Simulation summary

formula	space group	case	functional	remark	result
amorphous SiO2 with 4.1 OH per nm²	-	C atom (in a molecule with no bond to the surface; bonded to 3 H and N) of intact adsorbed HNEtMe, coverage 0.69 per nm²	r²SCAN ΔSCF on r²SCAN+rVV10 geometries	not checked against measurements; one small patch, and a learned potential made the glass; the surface is metastable, as it has a lower form; at best metastable, as a reacted form is lower	core-level C 1s binding-energy shift (relative to C bonded to 3 H and N in gaseous HNEtMe) 0.11 eV; initial-state part of the C 1s shift (relative to C bonded to 3 H and N in gaseous HNEtMe) 0.89 eV; final-state (screening) part of the C 1s shift (relative to C bonded to 3 H and N in gaseous HNEtMe) -0.78 eV
Si(100)-(2×1):H, one H per surface dimer atom	-	reaction Si-H* + CoCp(CO)2 → Si-Co(CO)2* + CpH (ligand exchange on a hydrogen-ended surface), periodic surface cell, 1.18 nm²	r²SCAN+rVV10	not checked against measurements; the saddle covers only part of the step	activation barrier (from the adsorbed state) 1.32 eV; transition-state energy (relative to the separated reactants) 0.90 eV; reverse barrier (from the adsorbed products) 1.61 eV; overall barrier (largest rise from any state to a later one, desorption included) 1.32 eV
surface-hydroxylated α-Al2O3(0001) with 15.3 OH_br per nm²	-	etch step *Al + *OH + HF(g) + H2O(g) → *Al-F + H2O(g) + H2O(g) (HF turning OH into H2O, with H2O as the proton's relay), 1.37 nm^2 surface supercell	transition-state theory on rev-vdW-DF2//r²SCAN+rVV10	not checked against measurements; a lower path may exist; a surface atom is also pulled from its site; the products lie above the transition state	log10 of the rate constant of crossing the barrier in s⁻¹ (from the adsorbed state, 25 °C) -14.6; log10 of the rate constant of crossing the barrier in s⁻¹ (from the adsorbed state, 250 °C) -3.2; log10 of the rate constant of crossing the barrier in s⁻¹ (from the adsorbed state, 600 °C) 2.9
ZnO	-	point defect Rh_Zn, charge +1, spin 1, about C3v symmetry, nucleus: O with 4 Zn at 1.96 to 1.98 Å, 4.97 Å from the atom with the most spin, mean of 6 alike	DD-PBE0 on HSE06 geometries	-	isotropic ¹⁷O hyperfine coupling a -1.49 MHz; axial ¹⁷O hyperfine coupling b (A∥ = a + 2b) -0.46 MHz; quadrupole coupling eQVzz/h of ¹⁷O -0.26 MHz; net spin on the atom (in its Voronoi cell) 0.004 electrons
rutile TiO2 supercell (16 formula units) with 1 Zn and 2 Ta substituting for Ti atoms	-	lowest in energy of the arrangements tried, relaxed to σij = 0, Cm space group	DD-PBE0 on r²SCAN+rVV10 geometries	not checked against measurements; the rutile cell can't hold a distortion that may lower it	calculated band gap 3.13 eV
Co	P6_3/mmc	under (11-20)[0001] shear, all other stress components relaxed	GGA-PBEsol	-	lowest phonon frequency (over a small supercell's wavevectors without the translations, negative if imaginary, at 10.5% shear strain) 1.90 THz
the aqueous cleavage of the Si-O bond of Si(OSiH3)2F-OSiH3 (a cluster model of SiO2) by OH⁻	-	3 further explicit waters, etchant at 1 mol/L, associative path	ωB97M-V/C-PCM//B3LYP-D4	this method missed its lab check; no saddle was found, so a constrained structure stands in for it	Gibbs energy of the first transition state relative to the separated reactants (Si-O forms, 25 °C) 36.8 kJ/mol
monoclinic ZrO2	-	La_Zr–N_O complex, charge -1, spin 1/2, on the O site with 4 Zr at a mean 2.21 Å, about C1 symmetry, nucleus: N with 3 Zr at 2.19 to 2.28 Å and 1 La at 2.44 Å, part of the defect and with the most spin	PBEsol on HSE06 geometries	this charge is never the stable one	isotropic ¹⁴N hyperfine coupling a 14.8 MHz; axial ¹⁴N hyperfine coupling b (A∥ = a + 2b) 31.6 MHz; quadrupole coupling eQVzz/h of ¹⁴N 4.97 MHz; net spin on the atom (in its Voronoi cell) 0.710 electrons
entrance complex for the Zn(CH3CH)(C2H5) + OH abstraction channel of the gas-phase O + Zn(C2H5)2 reaction	-	triplet electronic state	ωB97M-V//ωB97X-D3(BJ)	not checked against measurements	enthalpy at 298 K relative to the separated reactants -116.5 kJ/mol
ZrSiO4	I41/amd	vacancy of O next to a vacancy of O, charge -1, spin 1/2, about C2 symmetry, nucleus: O with 1 Si at 1.63 Å and 2 Zr at 2.14 to 2.27 Å, 4.03 Å from the atom with the most spin, mean of 2 alike	r²SCAN on HSE06 geometries	this charge is never the stable one	net spin on the atom (in its Voronoi cell) 0.005 electrons
tin-doped Hf0.5Zr0.5O2, orthorhombic, space group Pbcn (No. 60), 6.25% cation-site doping	-	epitaxial constraint: polar phase (001), biaxial strain 0%, orientation of lowest energy for this phase, 1 SQS, Hf15Zr15Sn2O64	r²SCAN	not checked against measurements	shortest edge of the pseudocubic cell 5.047 Å; middle edge of the pseudocubic cell 5.275 Å; longest edge of the pseudocubic cell 5.631 Å
amorphous La2Si2O7	-	reaction Si-O + H2S → Si-SH + H-O of one molecule with one Si-O bond, at one 1.58 Å bond picked for a low product, with the attacked Si bonded to 4 O, and the leaving O to 1 Si and 2 La at angles of 103° and 147° to the bond	r²SCAN+rVV10	this method missed its lab check on reaction energies; a learned potential made the glass; other bonds change too; the search is unsure in glasses with a metal; the molecule falls apart with no barrier; the attacked bond doesn't fully break	reaction energy (from the free gas and the empty glass, negative if favourable) 0.59 eV
gallium zinc oxide (amorphous, 1 Ga per 1 Zn)	-	O atom (bonded to 1 Ga and 2 Zn; to 2 Ga and 1 Zn without the defect; 3.11 Å from the defect) at an O vacancy (charge +2; the missing O was bonded to 1 Ga and 2 Zn; nearest metals Zn at 2.5 Å, Zn at 2.5 Å, Ga at 2.8 Å, Ga at 3.1 Å and Ga at 3.4 Å)	r²SCAN	not checked against measurements; a learned potential made the glass; includes a lasting rearrangement of the glass; without the cell's charged background, about 0.2 eV higher per unit of positive charge; with the core hole its sign may differ	initial-state O 1s binding-energy shift (relative to its element's mean in the defect-free film) -0.14 eV; initial-state O 1s binding-energy shift (relative to the same atom without the defect) -0.27 eV
indium gallium oxide (amorphous, 1 In per 5 Ga)	-	O atom (bonded to 3 Ga; 1.93 Å from the defect) at an O vacancy (charge +2; the missing O was bonded to 3 Ga; nearest metals Ga at 2.2 Å, Ga at 2.6 Å, Ga at 2.9 Å, Ga at 3.1 Å and Ga at 3.1 Å)	HSE06 on r²SCAN geometries	such values missed their lab check; a learned potential made the glass	quadrupole coupling C_Q of ¹⁷O 5.64 MHz
ferroelectric NbLiO3	-	point defect Mo_i, under the most favourable growth conditions for the dopant, Δμ_Mo = 0 eV relative to the elemental phase	r²SCAN with HSE06 band edges	a lower state may be missing; not checked against measurements	formation energy with Fermi level at valence band top (charge +1) -1.40 eV
bromine transfer from SiBr3Cl* to the Sc/Si-terminated ScSi(010) surface (c < a < b axis convention) to give SiBr2Cl* and Br*	-	-	optB88-vdW//rev-vdW-DF2	the same calculation in rev-vdW-DF2 missed its lab check; it probably has a faster way to split; the saddle is mainly another motion than the bond's breaking	activation barrier from the adsorbed reactant 0.00 eV; energy of the transition state relative to the gas-phase reactant -3.43 eV